First-principles data

[DD-PBE0 on HSE06 geometries] beta-Ga2O3, Fe_Ga–Zr_Ga center, charge +1, spin 5/2, on the Ga site with 6 O at a mean 2.00 Å and the Ga site with 6 O at a mean 2.00 Å, about C1 symmetry, nucleus: O with 2 Ga at 1.84 to 1.95 Å and 1 Fe at 1.92 Å, 1.92 Å from the atom with the most spin: ¹⁷O isotropic hyperfine coupling constant = -14.0 MHz, A_dip(¹⁷O) (A∥ = A_iso + 2A_dip) = -2.65 MHz, quadrupolar coupling constant χ of oxygen-17 = 4.18 MHz, N↑ − N↓ in the atom's Voronoi cell = 0.155 electrons
[PBEsol (partly with r2SCAN force constants) + T-matrix and Boltzmann transport] C [Fd-3m], Be_C center, defect charge +1, spin moment 3 μB, phonon-electron scattering not included (remark: the same calculation in r2SCAN missed its lab check on dopants that give free carriers; leaves out scattering by the defect's spin or reorientation; from a small supercell, whose images affect the defect strongly): critical defect concentration for a 10% drop in κL at 300 K = 3.1e+18 cm⁻³, critical defect concentration for a 50% drop in κL at 300 K = 4.8e+19 cm⁻³